According to DFT (r2SCAN), Tb3FeGaS7 in P63 has an average Bader volume of Tb of 16.0 Å^3, an average Bader volume of Fe of 10.6 Å^3, an average Bader volume of Ga of 11.4 Å^3 and an average Bader volume of S of 25.3 Å^3.
According to DFT (r2SCAN), Pd2AgAl8 in C2/m has a C44 of 67.1 GPa, a C55 of 56.4 GPa, a C66 of 56.5 GPa, a C15 of 8.7 GPa, a C25 of -8.6 GPa and a C35 of 2.7 GPa.
At the DFT (r2SCAN) level, Zn₂TaN₃ in Cmc2₁, orthorhombic shows an energy offset between the first and second valence bands of 0.17 eV.
At the r2SCAN+U+rVV10 level, Tl₂MgMnCl₆ in P2₁/c, monoclinic shows a nearest-neighbour bond length d(Mg–Cl) of 2.49 Å, a nearest-neighbour bond length d(Mn–Cl) of 2.52 Å and a nearest-neighbour bond length d(Tl–Cl) of 3.23 Å.
At the DFT (r2SCAN) level, La₄Ni₂InB₆ in R3̄m, rhombohedral shows an EFG tensor eigenvalue Vzz for Ni of -3.64 ×10²¹ V/m², an EFG asymmetry parameter η at the Ni site of 0.00, a magnitude of the Ni quadrupole coupling constant of 14.2 MHz, a highest NQR transition frequency for Ni of 7.12 MHz, an EFG tensor eigenvalue Vzz for In of 8.19 ×10²¹ V/m² and an EFG asymmetry parameter η at the In site of 0.00.
At the DFT (r2SCAN) level, ThCr2Si2-type RbCo₂Se₂ shows a hole effective mass in the ab plane of 1.3 m_e and a hole mass parallel to the c-axis of 0.55 m_e.
At the r2SCAN+rVV10 level, C₂₈H₂₂CuN₄O₆ in P1̄, triclinic shows a C 2p electron count per atom (filled states) of 2.7, an occupied C 2p band centre relative to the VBM of -5.38 eV, an O 2p electron count per atom (filled states) of 4.6 and an occupied O 2p band centre relative to the VBM of -3.86 eV.
According to DFT (r2SCAN), Ca₂ScSbO₆ in P2₁/m, monoclinic has a Sc 3d electron count per atom (filled states) of 1.2, an occupied Sc 3d band centre relative to the VBM of -2.26 eV, a Sb 5s electron count per atom (filled states) of 0.7, an occupied Sb 5s band centre relative to the VBM of -7.90 eV, a Sb 5p electron count per atom (filled states) of 1.1 and an occupied Sb 5p band centre relative to the VBM of -4.55 eV.
According to DFT (r2SCAN), BaAu2GaAl in I-4m2 has a Re(ε) at 633 nm of -10 and an imaginary relative permittivity (2nk) at 633 nm of 26.
According to r2SCAN+rVV10, C₄H₄AgN₃O₂ in Pca2₁, orthorhombic has a modulus of rigidity (G) of 8.6 GPa, a tensile modulus of 23.2 GPa, a lateral contraction ratio ν of 0.36, a mass density of 2.76 g cm⁻³, a hydrostatic bulk modulus of 20.0 GPa and a universal anisotropy index (5G_V/GR + KV/KR − 6) of 7.5.
At the DFT (r2SCAN) level, Hf3Rh2Cu in P4/mmm shows an average Bader volume of Hf of 13.9 Å^3, an average Bader volume of Rh of 21.4 Å^3 and an average Bader volume of Cu of 17.8 Å^3.
According to DFT (r2SCAN), Hf₄AuZn₃ in Pmm2, orthorhombic has an interband ε2 at 0.5 eV of 54, an interband ε2 at 0.75 eV of 45, an interband ε2 at 1 eV of 34, an interband ε2 at 1.25 eV of 24, an interband ε2 at 1.5 eV of 20 and an interband ε2 at 2 eV of 13.
According to DFT (r2SCAN), BaLaMgTaO₆ in F4̄3m, cubic has an Eg (r2SCAN, no SOC) of 3.69 eV.
At the r2SCAN+rVV10 level, KScBr4 in C2/c shows an EFG tensor eigenvalue Vzz for K of -1.65 ×10²¹ V/m², an EFG asymmetry parameter η at the K site of 0.22, a magnitude of the K quadrupole coupling constant of 2.41 MHz, a highest NQR transition frequency for K of 1.21 MHz, an EFG tensor eigenvalue Vzz for Sc of 1.31 ×10²¹ V/m² and an EFG asymmetry parameter η at the Sc site of 0.46.
According to r2SCAN+rVV10, Rb2CaCu2Cl6 in C2/m has a mh* along b of 1.9 m_e, a mh at 16° to [100] of 9.7 m_e and an effective mass of holes at 16° to the ab-plane normal of 42 m_e.
According to hybrid DFT (HSE06), Ca₂Ag₂F₇ in C2/m, monoclinic has a magnitude of the largest Ag magnetic moment within atomic spheres of 0.34 μ_B.
According to r2SCAN+rVV10, Ca3Te2Se in Immm has an effective mass of holes in the a direction of 0.24 m_e, a hole mass parallel to the c-axis of 0.76 m_e and a mh* along b of 0.89 m_e.
At the r2SCAN+U level, Zr₃VF₁₅ in R3̄c, rhombohedral shows a local magnetic moment on V of 1.56 μ_B.
At the r2SCAN+U level, ErNiO₃ in P2₁/c, monoclinic (remark: 4f moments left out) shows a d(log moment)/d(log volume) of 1.16 and a hydrostatic bulk modulus of 200 GPa.
According to r2SCAN+rVV10, K₂BaCeSe₄ in P2/m, monoclinic has a computed band gap of 0.81 eV.
At the r2SCAN+rVV10 level, Zr₂TeS₃ in C2/m, monoclinic shows a B/G ratio of 1.46, a longitudinal sound velocity vL of 3.55 km s⁻¹, a S-wave velocity VS of 2.12 km s⁻¹, a Debye sound velocity vD of 2.35 km s⁻¹, a characteristic Debye temperature Θ of 238 K and a lower limit of lattice thermal conductivity of 0.50 W/m·K.
According to r2SCAN+rVV10, Rb3Ag2Br7 in I4/mmm has an intensity reflection coefficient at 450 nm of 1 %, an intensity reflection coefficient at 550 nm of 5 %, an intensity reflection coefficient at 633 nm of 19 % and an intensity reflection coefficient at 650 nm of 26 %.
According to DFT (r2SCAN), HfNi₄Al₃ in R3̄m, rhombohedral has a formation energy per atom of -0.61 eV/atom.
According to DFT (r2SCAN), V₇Cr in I4/mmm, tetragonal has a Drude plasma frequency of 6.04 eV, a root-mean-square Fermi velocity of 3.48 ×10⁵ m/s, an interconnect figure of merit ρλ of 4.99 ×10⁻¹⁶ Ω m², a lowest Drude plasma frequency of 5.21 eV, an ωp,max of 6.41 eV and a ρλ along the most favorable axis of 4.35 ×10⁻¹⁶ Ω m².